DFT results

Within PET-MAD-S 1.6 (machine-learned potential), a neutral antimony-on-tellurium antisite defect (Sb(Te)) (site 5 of 6) in BiSbTe2 (P3m1) (36-atom cell, μ_i = μ_i(pure element)) (remark: doubtful: it relaxed to a cell whose proportions differ from the given one's by over 8%) is found to have an energy of formation of 0.85 eV. Neutral interstitial oxygen (O(i)) in TaWMoP3 (P3m1) (24-atom cell, μ_i = μ_i(pure element)) was studied in LDA, where its energy of formation equals 1.03 eV. Within PBEsol, neutral interstitial hydrogen (H(i)) in Pb2HfZrO6 (R3m) (30-atom cell, μ_i = μ_i(pure element)) is found to have an energy of formation of 2.32 eV. A neutral Si vacancy in CsCl-type RuSi (Pm-3m) (32-atom cell, Si-rich) was studied in WC (remark: doubtful: it includes the strain energy of another functional's geometry), where its energy of formation equals 1.61 eV. A neutral missing oxygen atom (v(O)) (next to 2 Zr) in HfZrO4 (HZO) (P-4m2) (24-atom cell, μ_i = μ_i(pure element)) was studied in MACE-MPA-0+D3(BJ) (machine-learned potential), where its energy of formation equals 5.83 eV. A neutral tellurium-on-hafnium antisite defect (Te(Hf)) in HfTe2 (hafnium ditelluride) (P-3m1) (supercell of 27 atoms, under hafnium-rich conditions) was studied in r²SCAN (remark: doubtful: it includes the strain energy of another functional's geometry), where its energy of formation equals 5.39 eV. A neutral Sc vacancy (site 1 of 2) in Sc3Al2N5 (R-3m) (40-atom cell, from the pure elements) was studied in PBEsol, where its energy of formation equals 9.40 eV. Within PBEsol, a neutral missing indium atom (v(In)) (site 1 of 2) in In2GaSb3 (P3m1) (24-atom cell, μ_i = μ_i(pure element)) is found to have an energy of formation of 2.06 eV. Within PBEsol, a neutral missing titanium atom (v(Ti)) in alpha-PbO2-type titanium dioxide (supercell of 24 atoms, under oxygen-rich conditions) is found to have an energy of formation of 6.02 eV. A neutral missing aluminum atom (v(Al)) (site 3 of 6) in TaNbMo2Al12 (Pmmm) (32-atom cell, μ_i = μ_i(pure element)) was studied in PET-OMAD-S (machine-learned potential), where its energy of formation equals 1.54 eV. Within PET-OMat-S (machine-learned potential), a neutral missing germanium atom (v(Ge)) (site 2 of 3) in Ge3Si (R-3m) (+1% equibiaxial strain in (0001) ∥ cubic {111}, supercell size: 32 atoms, μ at the Ge-rich limit) is found to have an energy of formation of 2.45 eV. Within SevenNet-l3i5 (machine-learned potential), a neutral vacancy (v(Si)) in Si (silicon) (32-atom cell, μ_i = μ_i(pure element)) is found to have an energy of formation of 2.21 eV. Experiment gives Si (Fd-3m) a vacancy formation energy of 3.6 eV (error 0.5 eV). Within optB88-vdW, a neutral indium self-interstitial (In(i)) in InN (indium nitride) (supercell of 36 atoms, under indium-rich conditions) (remark: doubtful: it includes the strain energy of another functional's geometry) is found to have an energy of formation of 6.71 eV. A neutral missing nitrogen atom (v(N)) (site 1 of 4) in Al2TaNbN4O2 (P1) (30-atom cell, μ_i = μ_i(pure element)) was studied in MACE-MPA-0 (machine-learned potential), where its energy of formation equals 3.76 eV. A neutral missing strontium atom (v(Sr)) in SrRuO3 (SRO) (Cmcm) (30-atom cell, μ_i = μ_i(pure element)) was studied in optB88-vdW (remark: doubtful: it includes the strain energy of another functional's geometry), where its energy of formation equals 5.88 eV. A neutral carbon-on-nitrogen antisite defect (C(N)) (site 2 of 3) in Zr6CN5 (P2/m) (24-atom cell, μ_i = μ_i(pure element)) was studied in r²SCAN (remark: doubtful: it includes the strain energy of another functional's geometry), where its energy of formation equals 1.62 eV. Neutral interstitial carbon (C(i)) in TiAl2 (I41/amd) (supercell of 24 atoms, under aluminum-rich conditions) was studied in LDA (remark: doubtful: it includes the strain energy of another functional's geometry), where its energy of formation equals -0.01 eV. A neutral missing cadmium atom (v(Cd)) in CsYCdSe3 (Cmcm) (36-atom cell, μ_i = μ_i(pure element)) was studied in WC (remark: doubtful: it includes the strain energy of another functional's geometry), where its energy of formation equals 2.98 eV. A neutral missing carbon atom (v(C)) (next to 6 Ti) in NbTi3C4 (R-3m) (32-atom cell, μ_i = μ_i(pure element)) was studied in PBEsol (remark: doubtful: it includes the strain energy of another functional's geometry), where its energy of formation equals 0.99 eV. Within vdW-DF-cx, a neutral missing oxygen atom (v(O)) (next to 4 Zn) in MgZn2O3 (I-4m2) (30-atom cell, μ_i = μ_i(pure element)) is found to have an energy of formation of 4.39 eV. A neutral missing hafnium atom (v(Hf)) in HfN (hafnium nitride) (P63/mmc) ((0001) biaxial strain ε = +1%, 36-atom cell, Hf-rich limit) was studied in PBEsol, where its energy of formation equals 4.08 eV. A neutral missing sulfur atom (v(S)) (site 2 of 4) in TaMo2ReS8 (Pmm2) (24-atom cell, μ_i = μ_i(pure element)) was studied in rev-vdW-DF2, where its energy of formation equals 3.26 eV. A neutral missing magnesium atom (v(Mg)) (14-fold site) in Mg3Li2Au (P-3m1) (36-atom cell, μ_i = μ_i(pure element)) was studied in PET-OMAD-S (machine-learned potential), where its energy of formation equals 0.65 eV. A neutral gallium self-interstitial (Ga(i)) in Ga (gallium) (Cmce) (32-atom cell, μ_i = μ_i(pure element)) was studied in SevenNet-0 (machine-learned potential) (remark: doubtful: it relaxed to a cell whose proportions differ from the given one's by over 8%), where its energy of formation equals 0.62 eV. A neutral Te vacancy (5-fold site) in ScTaGe2Te2 (P4mm) (24-atom cell, from the pure elements) was studied in PBEsol, where its energy of formation equals 2.32 eV. A neutral Sb vacancy in PbSb2O6-type SrSb2O6 (P-31m) (27-atom cell, from the pure elements) was studied in MACE-MPA-0 (machine-learned potential), where its energy of formation equals 13.43 eV. Within PBE, a neutral missing oxygen atom (v(O)) (site 1 of 3) in Sn3GeO8 (Cmmm) (24-atom cell, μ_i = μ_i(pure element)) is found to have an energy of formation of 3.66 eV. Within PBEsol, a neutral missing niobium atom (v(Nb)) in TaNbP2 (Imm2) (32-atom cell, μ_i = μ_i(pure element)) is found to have an energy of formation of 5.12 eV. Within MACE-MPA-0 (machine-learned potential), a neutral missing oxygen atom (v(O)) in LiScO2 (lithium scandate) (I41/amd) (32-atom cell, μ_i = μ_i(pure element)) is found to have an energy of formation of 6.99 eV. A neutral indium self-interstitial (In(i)) in InGaN2 (R3m) (28-atom cell, μ_i = μ_i(pure element)) was studied in LDA (remark: doubtful: it includes the strain energy of another functional's geometry), where its energy of formation equals 5.10 eV. A neutral missing ruthenium atom (v(Ru)) (site 1 of 2) in ScRu2 (P63/mmc) (supercell of 36 atoms, under ruthenium-rich conditions) was studied in vdW-DF-cx (remark: doubtful: it includes the strain energy of another functional's geometry), where its energy of formation equals 1.98 eV. A neutral cadmium-on-nickel antisite defect (Cd(Ni)) in CdNiO2 (R-3m) (28-atom cell, μ_i = μ_i(pure element)) was studied in PBEsol, where its energy of formation equals -0.67 eV.